DFT results

We ran DFT-r2SCAN on IrPd6Pt9P2 (C2/m) and found that its density is 16.34 g/cm³, its E_compound − E_competing phases is 48 meV/atom, its cohesive energy is 5.16 eV/atom and its density of states at the Fermi level is 0.92 per eV per atom.